Computed values

Task: estimate the LDA result for Au$_3$Si in Cmmm, No. 65.
Answer: cell volume per atom 16.4 Å3/atom

Q: What does r2SCAN give for Ca$_2$Au in Cmce, No. 64 (+1% uniaxial strain along [100], other dimensions held) (remark: without LO-TO splitting)?
A: The maximum zone-center phonon frequency (no LO-TO splitting) is 173 cm⁻¹.